Calculated properties

gas-phase dissociative electron attachment e⁻ + 4-CF3C6H4NH2 → C7H5F3N⁻ (SMILES [NH]c1ccc(C(F)(F)F)cc1) + H, parent molecule: 4-(trifluoromethyl)aniline / PBE0-D3(BJ)//ωB97X-D3(BJ) (remark: not checked against measurements) / 0 K thermochemical limit for the reaction 1.72 eV
the gas-phase dissociative electron attachment e⁻ + SnFBr2 → SnFBr⁻ + Br / ωB97M-V//ωB97X-D3(BJ) (remark: not checked against measurements) / 0 K thermochemical limit for the reaction -0.22 eV
gas-phase ion-pair formation e⁻ + SiCpH → SiH⁺ + Cp⁻ + e⁻ / r²SCAN-D4//ωB97X-D3(BJ) (remark: not checked against measurements) / 0 K thermochemical limit for the reaction 9.53 eV
gas-phase ion-pair formation e⁻ + RuCpCl(CO) → RuCp(CO)⁺ + Cl⁻ + e⁻ / PBE0-D3(BJ)//ωB97X-D3(BJ) (remark: not checked against measurements) / 0 K thermochemical limit for the reaction 7.01 eV